Calculated properties

| Crystal | Space group | Functional | Plasma frequency [eV] | Rms Fermi velocity [×10⁵ m/s] | Resistivity times mean free path [×10⁻¹⁶ Ω m²] | Lowest plasma frequency [eV] | Highest plasma frequency [eV] | Resistivity times mean free path along best axis [×10⁻¹⁶ Ω m²] |
|---|---|---|---|---|---|---|---|---|
| SrIr<sub>4</sub>Sn<sub>6</sub> | #121 | r²SCAN | 2.95 | 6.15 | 36.7 | 1.62 | 3.43 | 28.2 |
| ZrFe6Ge6 | P6/mmm | r²SCAN | 1.12 | 2.02 | 96.2 | 0.98 | 1.35 | 67.8 |